First-principles data

MACE-MPA-0 (machine-learned potential) run on orthorhombic Y3SbP2 in #71 finished: transverse speed of sound in a polycrystal = 3.189 km/s, elastic Debye temperature = 359.3 K
PBEsol run on rhombohedral ordered Mg0.5Zn0.5Sn0.5Ge0.5O3 in #146 finished: transverse speed of sound in a polycrystal = 3.575 km/s, elastic Debye temperature = 541.8 K
PBEsol run on Na2H6SeSO10 in P1 finished: transverse speed of sound in a polycrystal = 2.245 km/s, elastic Debye temperature = 333.2 K
SevenNet-0+D3(BJ) (machine-learned potential) run on triclinic YScGeSiO7 in #1 finished: transverse speed of sound in a polycrystal = 3.474 km/s, elastic Debye temperature = 496.2 K